Calculated properties

| formula | space group | method | result |
|---|---|---|---|
| Eu2Zn2As3 | C2/m | DFT (r2SCAN) | CIELAB lightness L* 66; colour parameter a* 0.00; CIE b* -5; CIELAB chroma C* 5 |
| NaNi(SO4)2 | P-3 | hybrid DFT (HSE06) | calculated direct gap Eg^dir 1.24 eV |
| YSc2Ag | Pnma | DFT (r2SCAN) | mean Y Bader volume 20.7 Å^3; mean Sc Bader volume 20.8 Å^3; mean Ag Bader volume 36.2 Å^3 |
| USnN | P4/nmm | DFT (r2SCAN) | imaginary part of the dielectric constant due to interband transitions at 0.5 eV 39; imaginary part of the dielectric constant due to interband transitions at 0.75 eV 30; imaginary part of the dielectric constant due to interband transitions at 1 eV 23; imaginary part of the dielectric constant due to interband transitions at 1.25 eV 26; imaginary part of the dielectric constant due to interband transitions at 1.5 eV 23; imaginary part of the dielectric constant due to interband transitions at 2 eV 17 |